Simulation summary

We ran PET-MAD-S 1.6 (machine-learned potential) on the point defect V_N[0] (next to 2 Al and 2 Ga) in ScGaAlN3 (Cmc21, orthorhombic) (pure-element reservoirs, 24-atom supercell) and found that its E_form is 3.83 eV.
We ran PET-OMAD-S (machine-learned potential) on the point defect V_Mg[0] (8-fold site) in Mg10LaPd2 (P-1, triclinic) (pure-element reservoirs, 26-atom supercell) and found that its E_form is 0.69 eV.
We ran HSE on a neutral Y-on-In antisite in YNi2In (P63/mmc) (32-atom cell, from the pure elements) (remark: doubtful: it includes the strain energy of another functional's geometry) and found that its E_form is 0.66 eV.
When a neutral O interstitial in Nb4NiInC2 (P-6m2) (32-atom cell, from the pure elements) is calculated with HSE (remark: doubtful: it includes the strain energy of another functional's geometry), the E_form is -0.94 eV.
When the point defect Te_Co[0] in CoGeTe (Pbca, orthorhombic) (pure-element reservoirs, 24-atom supercell) is calculated with r²SCAN, the E_form is 3.25 eV.
We ran GGA-PBEsol on the point defect V_W[0] (site 3 of 3) in W3MoRu12 (Pmm2, orthorhombic) (pure-element reservoirs, 32-atom supercell) and found that its E_form is 3.65 eV.
We ran PET-MAD-S 1.6 (machine-learned potential) on the point defect V_Os[0] in ThOsSi3 (I4mm, tetragonal) (pure-element reservoirs, 25-atom supercell) and found that its E_form is 2.34 eV.
We ran HSE on a neutral La vacancy (14-fold site) in La5Pd2Ga (Fmmm) (32-atom cell, from the pure elements) (remark: doubtful: it includes the strain energy of another functional's geometry) and found that its E_form is 0.85 eV.
We ran r²SCAN on the point defect Se_S[0] (site 3 of 3) in Zn6S5Se (C2, monoclinic) (pure-element reservoirs, 36-atom supercell) and found that its E_form is 0.34 eV.
When the point defect V_Ta[0] (site 1 of 2) in Ta3NbCo12 (P-6m2, hexagonal) (pure-element reservoirs, 48-atom supercell) is calculated with OFR2 (remark: doubtful: it includes the strain energy of another functional's geometry), the E_form is 4.69 eV.
We ran rVV10 on the point defect V_Ni[0] in Fe3Ni (R-3m, rhombohedral) (32-atom supercell, Ni-rich conditions) (remark: doubtful: it includes the strain energy of another functional's geometry) and found that its E_form is 1.70 eV.
We ran GGA-PBEsol on a neutral Cd vacancy (next to 4 S) in Cd3Zn2S3Te2 (I-4m2) (30-atom cell, from the pure elements) and found that its E_form is 3.23 eV.
We ran PET-OMat-S (machine-learned potential) on a neutral Ni vacancy (next to 6 Ni and 6 Pt) in Pt7Ni5 (P2/m) (24-atom cell, Pt-rich) and found that its E_form is 1.17 eV.
When a neutral P vacancy in CoP2O7 (C2) (30-atom cell, from the pure elements) is calculated with GGA-PBEsol (remark: doubtful), the E_form is 11.31 eV.
When the point defect Mn_Pd[0] (site 5 of 5) in Mn3Pd12Sb (P4/mmm, tetragonal) (pure-element reservoirs, 32-atom supercell) is calculated with r²SCAN, the E_form is -0.33 eV.
When a neutral At vacancy in a sheet of CdAt2 (36-atom cell, At-rich) is calculated with PET-MAD-S 1.6 (machine-learned potential), the E_form is 1.31 eV.
We ran HSE on the point defect Ti_Nb[0] (site 2 of 3) in Nb3TiC2Ge2 (P3m1, trigonal) (pure-element reservoirs, 32-atom supercell) (remark: doubtful: it includes the strain energy of another functional's geometry) and found that its E_form is -0.48 eV.
We ran GGA-PBEsol on a neutral Nb-on-Pt antisite in Nb6VPt (I4/mmm) (32-atom cell, from the pure elements) and found that its E_form is 1.06 eV.
When the point defect Ga_i[0] in Ga3Al4P2As5 (R3m, rhombohedral) (pure-element reservoirs, 56-atom supercell) is calculated with LDA (remark: doubtful: it includes the strain energy of another functional's geometry), the E_form is 2.50 eV.
When the point defect V_Ge[0] (site 3 of 3) in SnGe3SeTe3 (R3m, rhombohedral) (pure-element reservoirs, 32-atom supercell) is calculated with LDA (remark: doubtful: it includes the strain energy of another functional's geometry), the E_form is 0.99 eV.
When the point defect O_i[0] in KTl (Cmce, orthorhombic) (24-atom supercell, Tl-rich conditions) is calculated with GGA-PBEsol, the E_form is -2.37 eV.
When the point defect S_i[0] in Zn6S2SeTe3 (Cm, monoclinic) (pure-element reservoirs, 36-atom supercell) is calculated with HSE, the E_form is 0.85 eV.
When the point defect Ta_Hf[0] in HfTaSe3Te (P3m1, trigonal) (pure-element reservoirs, 24-atom supercell) is calculated with r²SCAN (remark: doubtful: it includes the strain energy of another functional's geometry), the E_form is 2.02 eV.
We ran r²SCAN on a neutral O interstitial in FeCo14Ge (P4/mmm) (32-atom cell, from the pure elements) (remark: doubtful: it includes the strain energy of another functional's geometry) and found that its E_form is 0.81 eV.
We ran r²SCAN on a neutral Ga vacancy (site 3 of 3) in In2Ga3P3As2 (R3m) (40-atom cell, from the pure elements) (remark: doubtful) and found that its E_form is 4.40 eV.
We ran PET-OMat-S (machine-learned potential) on the point defect Sc_Zn[0] (site 4 of 4) in Mg3ScZn8 (P3m1, trigonal) (pure-element reservoirs, 36-atom supercell) and found that its E_form is 0.41 eV.
We ran SevenNet-0 (machine-learned potential) on the point defect Ag_Au[0] (next to 2 Pd and 6 Sn) in Pd3Au4AgSn8 (P-3m1, trigonal) (pure-element reservoirs, 48-atom supercell) and found that its E_form is 0.34 eV.
We ran PET-OMat-S+D3(BJ) (machine-learned potential) on the point defect C_N[0] in C3N (Cmmm, orthorhombic) (32-atom supercell, C-rich conditions) and found that its E_form is 3.26 eV.
We ran r²SCAN+D3(BJ) on the point defect V_Si[0] (next to 4 Mo, 1 Nb and 5 Si) in NbMo2Si6 (C222, orthorhombic) (pure-element reservoirs, 36-atom supercell) and found that its E_form is 2.15 eV.
When a neutral Ni vacancy (site 1 of 4) in Zr3Ni8Al (Cm) (36-atom cell, from the pure elements) is calculated with HSE (remark: doubtful: it includes the strain energy of another functional's geometry), the E_form is 1.34 eV.
When the point defect V_Ir[0] in IrCu3 (P63/mmc, hexagonal) (24-atom supercell, Cu-rich conditions) is calculated with MACE-MPA-0 (machine-learned potential), the E_form is 0.77 eV.
When a neutral Au vacancy (site 1 of 2) in Ba2Au3Cu (Fmmm) (36-atom cell, from the pure elements) is calculated with vdW-DF3-opt2 (remark: doubtful: it includes the strain energy of another functional's geometry), the E_form is 1.32 eV.